substitutional Ge on the Ru site in amorphous Ru$_{80}$P$_{20}$, mean over sites
functional: RPBE on r2SCAN geometries
remark: the same calculation in r2SCAN missed its lab check; a learned potential made the glass; sites were chosen for an easy hop of the host's atom
activation energy of the vacancy hop relative to Ru's own (barrier difference less binding): -0.52 eV

substitutional Nb on the Ru site in amorphous Ru$_{72}$B$_{28}$, mean over sites
functional: PBEsol on r2SCAN geometries
remark: the same calculation in r2SCAN missed its lab check; a learned potential made the glass; some hops differ from the host atom's; only 2 sites gave a value; sites were chosen for an easy hop of the host's atom
activation energy of the vacancy hop relative to Ru's own (barrier difference less binding): -0.70 eV

substitutional Re on the Ru site in amorphous Ru$_{50}$Zr$_{50}$, mean over sites
functional: RPBE on r2SCAN geometries
remark: the same calculation in r2SCAN missed its lab check; a learned potential made the glass; sites were chosen for an easy hop of the host's atom
activation energy of the vacancy hop relative to Ru's own (barrier difference less binding): 0.25 eV

P on Ru's site in amorphous Ru70Ta30, mean over sites
functional: RPBE on r2SCAN geometries
remark: the same calculation in r2SCAN missed its lab check; a learned potential made the glass; sites were chosen for an easy hop of the host's atom
activation energy of the vacancy hop relative to Ru's own (barrier difference less binding): -0.27 eV